Calculated properties

* clean silicon (001) 2×1 surface under an equibiaxial in-plane strain of +3.0%, reaction Si2H6(g) → SiH3* + SiH3* (dissociative adsorption; the two halves go to facing atoms of two dimer rows) at whichever two nearby dimer atoms give the lowest path (bare Si and bare Si), cell cross-section 2.51 nm² parallel to the surface: RPBE//r²SCAN+rVV10 (remark: r2SCAN+rVV10 missed its lab check on barriers; a bare dimer is flat rather than buckled in some state; a barrierless path may exist; a spin crossing wasn't calculated; on this stretched face a flat dimer may be lower) activation barrier (from the adsorbed state) 0.68 eV, transition-state energy (relative to the separated reactants) 0.81 eV, reverse barrier 2.38 eV, overall barrier (largest rise from any state to a later one) 0.81 eV